First-principles data

LDA predicts that yttrium bismuth arsenide (Y4BiAs3) [Pm-3m] (remark: doubtful: it includes the strain energy of another functional's geometry) has an energy of mixing ΔE_mix (reference states: YAs and YBi, both in space group Fm-3m) of 72.74 meV atom⁻¹.